crystal; case; functional; remark; lower limit of log10 of the uptake rate on Ru(0001) over that on SiO2 (250 °C); lower limit of log10 of the uptake rate on Ru(0001) over that on SiO2 (350 °C); upper limit of log10 of the uptake rate on Ru(0001) over that on SiO2 (250 °C); upper limit of log10 of the uptake rate on Ru(0001) over that on SiO2 (350 °C)
bare Ru(0001) versus amorphous SiO2 with 4.1 OH per nm²; "initial uptake of tricarbonyl(trimethylenemethane)ruthenium after the inhibitor butanal (100 Pa; a full layer wherever it stays), precursor at 10 Pa"; transition-state theory on optB88-vdW//r2SCAN+rVV10 (no better than guessing on published processes); "r2SCAN+rVV10 missed its lab check on sticking probabilities; first steps on ideal surfaces, not a film's selectivity; one patch of a glass that a learned potential made; the limits are for a further step that takes 1 s or no time; the reference surface relaxed to a lower form; the slab has a lower form; this approach missed its lab check on selectivity; uptake on Ru(0001) may be too high"; -3.9; -3.2; -1.7; 0.7